Computed values

Q: What does r2SCAN give for LaNiAl3 [I-4m2]?
A: The density is 4.750 g/cc, the average nearest-neighbor distance is 2.679 Å, the a is 4.266 Å, the lattice constant c is 10.70 Å and the mean first-shell distance ⟨R⟩ for the Al site is 2.542 Å.

Task: estimate the r2SCAN result for ZrTiSb2O [C2/m].
Answer: density 6.126 g/cc, average nearest-neighbor distance 2.290 Å, a 11.45 Å, b lattice parameter 5.696 Å, lattice constant c 8.287 Å and angle β between the conventional lattice vectors a and c 126.9 °